La2PtO2 (I4/mmm, no. 139)
functional: TASK
mean electron mass: 0.41 m_e

ordered AlP0.75As0.25 (R3m, no. 160)
functional: rMGGAC
mean electron mass: 0.33 m_e

AlPSiS (P3m1, no. 156)
functional: rVV10
mean electron mass: 0.50 m_e

ordered K0.5Li0.5BeAs (P-3m1, no. 164)
functional: r2SCAN
mean electron mass: 0.53 m_e

ordered Ga0.75Al0.25P0.5Sb0.5 (Pmm2, no. 25)
functional: r2SCAN
remark: doubtful
mean electron mass: 0.17 m_e

Sn3S5Se (P31m, no. 157)
functional: LDA
mean electron mass: 0.39 m_e

SrZnSi2N4 (I-4, no. 82)
functional: WC
mean electron mass: 0.32 m_e

AgSiAs (R3m)
functional: PBEsol
mean electron mass: 0.17 m_e

CuGaSeTe (Cc)
functional: HISS
mean electron mass: 0.13 m_e

CaIn2Se4 (I422)
functional: optB88-vdW
mean electron mass: 0.20 m_e

ordered CaMg2S0.5Se2.5 (P-1, no. 2)
functional: r2SCAN
remark: doubtful
mean electron mass: 0.42 m_e

Y3GaAl2N6 (P3m1, no. 156)
functional: r2SCAN
mean electron mass: 0.27 m_e

Ba3BSbO3 (P63/mmc, no. 194)
functional: r2SCAN
mean electron mass: 0.89 m_e

Y2ScIn3Se6 (C2/m, no. 12)
functional: LDA
remark: doubtful
mean electron mass: 0.77 m_e

Pb2CdSnSe4 (R3m)
functional: WC
remark: doubtful: the gap is so narrow that the bands may be inverted
mean electron mass: 0.12 m_e

MgIn2GeN4 (I-42m, no. 121)
functional: r²SCAN+D3(BJ)-ATM
mean electron mass: 0.14 m_e

CsRbGeBr3Cl (I4mm)
functional: HISS
mean electron mass: 0.23 m_e

β-BaHfP2O8
functional: SOGGA11
mean electron mass: 0.82 m_e

SrAg2S2 (P-3m1, no. 164)
functional: r2SCAN
mean electron mass: 0.20 m_e

AlAsGeSe (P3m1, no. 156)
functional: rSCAN
mean electron mass: 0.45 m_e

BaSn3O4 (P-62c, no. 190)
functional: r²SCAN+D3(BJ)-ATM
mean electron mass: 0.57 m_e

La2GaCu3O6 (C2/m, no. 12)
functional: PBEsol
remark: doubtful: it relaxed to a cell whose proportions differ from the given one's by over 8%
mean electron mass: 0.82 m_e

BaTiN2 (P4/nmm)
functional: TASK
remark: doubtful
mean electron mass: 0.32 m_e

GaAlBN3 (Imm2, no. 44)
functional: HSEsol
mean electron mass: 0.40 m_e